1. α-cristobalite SiO2(101) surface with 4.9 single silanol groups/nm², reaction O-GaEt2* + N2O → O-GaEt(OEt)* + N2 (oxidant's insertion; following O-H* + GaEt3 → O-GaEt2* + C2H6; the grafted Ga is bonded to one O and one OH of the surface), simulation cell of area 1.63 nm²: r²SCAN+rVV10 Ga-O distance at the transition state (a bond that the reaction forms) 1.91 Å, C-O distance at the transition state (a bond that the reaction forms) 2.35 Å, Ga-C distance at the transition state (a bond that the reaction breaks) 2.10 Å, O-N distance at the transition state (a bond that the reaction breaks) 1.55 Å, lower bound on the transition state's imaginary frequency 673 cm-1
2. bare monoclinic HfO2(-111), reaction GaEt3 → GaEt2* + Et* (dissociative adsorption), 1.31 nm² cell: r²SCAN+rVV10 Ga-O distance at the transition state (a bond that the reaction forms) 1.96 Å, C-Hf distance at the transition state (a bond that the reaction forms) 2.40 Å, Ga-C distance at the transition state (a bond that the reaction breaks) 2.32 Å, lower bound on the transition state's imaginary frequency 236 cm-1